| compound | symmetry | case | theory | remark | E_form [eV] |
|---|---|---|---|---|---|
| Ga2AlP2As | P3m1 | neutral Ga vacancy (next to 4 P), 24-atom cell, from the pure elements | MACE-MPA-0 (machine-learned potential) | - | 3.24 |
| CSi3 | R3m | neutral Si vacancy (next to 3 C), 28-atom cell, Si-rich | GGA-PBEsol | doubtful | -1.37 |
| ordered Hf0.25Zr0.75O2 | Amm2, No. 38 | neutral oxygen vacancy (site 3 of 6), 24-site supercell, all Δμ = 0 relative to the elemental phases | SevenNet-0+D3(BJ) (machine-learned potential) | - | 6.14 |
| TaNb2C3 | P-3m1, No. 164 | neutral antisite niobium on the tantalum sublattice, 24-site supercell, all Δμ = 0 relative to the elemental phases | SevenNet-0 (machine-learned potential) | - | 0.27 |
| Ta2Si | I4/mcm | neutral Ta vacancy, 24-atom cell, Ta-rich | GGA-PBEsol | - | 3.21 |
| MoCr2Si6 | C222, No. 21 | neutral antisite chromium on the molybdenum sublattice, 36-site supercell, all Δμ = 0 relative to the elemental phases | GGA-PBEsol | - | 0.24 |
| silver iodide (AgI) | I-4m2, No. 119 | neutral lithium in an interstitial position, +3% biaxial (001) strain, 32-atom supercell, Ag-rich conditions | GGA-PBE | - | -0.29 |
| ordered Ga0.75Al0.25As | Amm2, No. 38 | neutral arsenic self-interstitial, 32-site supercell, all Δμ = 0 relative to the elemental phases | GGA-PBE | doubtful: it includes the strain energy of another functional's geometry | 3.64 |
| wurtzite AlN | P63mc | neutral Al interstitial, 36-atom cell, Al-rich | PBE+D3 | doubtful: it includes the strain energy of another functional's geometry | 9.54 |
| VCrP2Se8 | P1, No. 1 | neutral antisite chromium on the phosphorus sublattice, 36-site supercell, all Δμ = 0 relative to the elemental phases | rVV10 | doubtful: it relaxed to a cell whose proportions differ from the given one's by over 8% | -0.65 |
| Mg2ZnO3 | P-3m1 | neutral Mg-on-Zn antisite, 48-atom cell, from the pure elements | GGA-PBEsol | - | -2.85 |
| ScZnInO4 | Imma | neutral Zn-on-Sc antisite, 28-atom cell, from the pure elements | GGA-PBE | - | 6.86 |
| CdHgAsI | R3m, No. 160 | neutral mercury vacancy, 28-site supercell, all Δμ = 0 relative to the elemental phases | WC | doubtful: it includes the strain energy of another functional's geometry | 1.01 |
| ordered Cd0.6Hg0.2Zn0.2Se | Cm, No. 8 | neutral selenium vacancy (site 6 of 6), 40-site supercell, all Δμ = 0 relative to the elemental phases | GGA-PBEsol | doubtful: it relaxed to a cell whose proportions differ from the given one's by over 8% | 1.70 |
| 4H-silicon carbide | - | neutral carbon vacancy (site 1 of 2), supercell of 32 atoms, under silicon-rich conditions | GGA-PBEsol | - | 3.49 |
| rock-salt YSb | Fm-3m | neutral Sb interstitial, 32-atom cell, Y-rich | LDA | doubtful: it includes the strain energy of another functional's geometry | 6.13 |